DFT results

[r2SCAN+rVV10 with HSE06 band edges] Fm-3m BaTe(100) on Fd-3m ZnAl2S4(100): valence offset (film less substrate) = 1.98 eV, conduction offset (film less substrate) = 0.61 eV
[r2SCAN+rVV10 with HSE06 band edges] Fm-3m CdO(100) on Pm-3m SrTiO3(100): valence offset (film less substrate) = 0.00 eV, conduction offset (film less substrate) = -2.46 eV
[r2SCAN+rVV10 with HSE06 band edges] film of P6₃/mmc WS₂(0001) on R3̄m CdCN₂(112̄0): valence offset (film less substrate) = -0.35 eV, conduction offset (film less substrate) = -2.44 eV
[r2SCAN+rVV10 with HSE06 band edges] film of P4̄m2 AlInAs₂(112) [zincblende (110)] on P4̄m2 AlGaAs₂(100) [zincblende (110)], lattice match 3 (remark: not checked against measurements): valence offset (film less substrate) = 0.13 eV, conduction offset (film less substrate) = -0.22 eV
[r2SCAN+rVV10 with HSE06 band edges] film of Pmmm KAuO₂(001) on R3̄m Ba₃As₂O₈(011̄5): valence offset (film less substrate) = 4.78 eV, conduction offset (film less substrate) = 1.41 eV
[r2SCAN+rVV10 with HSE06 band edges] film of Pmn2₁ Cu₂HgSiS₄(110) on Fd3̄m ZnRh₂O₄(111): valence offset (film less substrate) = 0.45 eV, conduction offset (film less substrate) = -0.84 eV
[HSE06] film of I4̄2d AgGaSe₂(103) on I4̄2d CuInSe₂(103), lattice match 2 (remark: not checked against measurements): valence offset (film less substrate) = -0.39 eV, conduction offset (film less substrate) = 0.27 eV
[r2SCAN+rVV10 with HSE06 band edges] film of Aea2 Si₂CN₄(100) on P6₃mc CdS(112̄0): valence offset (film less substrate) = -0.31 eV, conduction offset (film less substrate) = 3.27 eV
[r2SCAN+rVV10 with HSE06 band edges] film of P6₃mc CdSe(0001)A on Fm3̄m Li₂O(111): valence offset (film less substrate) = 1.07 eV, conduction offset (film less substrate) = -4.14 eV
[r2SCAN+rVV10 with HSE06 band edges] P41212 TeO2(101) on P-3m1 Ba5Ta4O15(0001): valence offset (film less substrate) = -0.32 eV, conduction offset (film less substrate) = -0.55 eV
[r2SCAN+rVV10 with HSE06 band edges] film of R3̄c RhF₃(011̄2) on P2₁ HfZrO₄(001) [ferroelectric hafnia (100)]: valence offset (film less substrate) = -0.08 eV, conduction offset (film less substrate) = -2.60 eV
[r2SCAN+rVV10 with HSE06 band edges] film of Pnma SrV₂O₆(001) on R3̄m GaGeTe(0001): valence offset (film less substrate) = -3.48 eV, conduction offset (film less substrate) = -0.08 eV